Calculated properties

compound  system  functional  remark  initial-state indium 1s core-electron binding energy minus its mean value in the film without defects [eV]  In 1s binding energy shift without final-state effects, relative to the same atom in the absence of the defect [eV]
amorphous In-Zn oxide (In:Zn = 5:1)  In atom (neighbours O at 2.01, 2.07, 2.08 and 2.13 Å; nearest metal In at 3.42 Å; 2.41 Å from the defect) at an O vacancy (charge +2; the missing O was bonded to 4 In; nearest metals In at 2.4 Å, In at 2.4 Å, In at 2.6 Å, In at 2.7 Å and In at 3.6 Å)  DFT (r2SCAN)  not checked against measurements; a learned potential made the glass; without the cell's charged background, about 0.2 eV higher per unit of positive charge; with the core hole its sign may differ  0.46  0.52
amorphous oxide of In and Zn in the atomic ratio 1:1  In atom (bonded to 6 O; 3.81 Å from the defect) at an O vacancy with one H 4.2 Å away (charge +1; as H on metal; the missing O was bonded to 3 In and 1 Zn; the metals nearest to the vacant site are In at 2.0 Å, In at 2.3 Å, In at 2.5 Å, Zn at 2.6 Å and Zn at 2.6 Å)  DFT (r2SCAN)  not checked against measurements; a learned potential made the glass; without the cell's charged background, about 0.2 eV higher per unit of positive charge; with the core hole its sign may differ  -0.64  -0.01
amorphous In2O3  In atom (bonded to 6 O; to 5 O without the defect; 3.72 Å from the defect) at interstitial H (charge -1; as H on metal; nearest metals In at 1.9 Å, In at 2.0 Å, In at 2.8 Å, In at 3.0 Å and In at 3.3 Å)  DFT (r2SCAN)  not checked against measurements; a learned potential made the glass; usually not the lowest form at this charge; without the cell's charged background, about 0.2 eV higher per unit of positive charge; with the core hole its sign may differ  0.28  0.05
In-Ga-Zn oxide (amorphous, 1:2:1 metal atomic ratio)  In atom (bonded to 6 O; 2.63 Å from the defect) at interstitial H (charge -1; as a hydroxyl; nearest metals In at 2.6 Å, In at 2.6 Å, Ga at 2.7 Å, Ga at 2.8 Å and Ga at 3.0 Å)  DFT (r2SCAN)  not checked against measurements; a learned potential made the glass; metals trap two of the electrons, and in HSE06 such forms are almost never as stable as charge +1; includes a lasting rearrangement of the glass; without the cell's charged background, about 0.2 eV higher per unit of positive charge; with the core hole its sign may differ  -0.49  0.16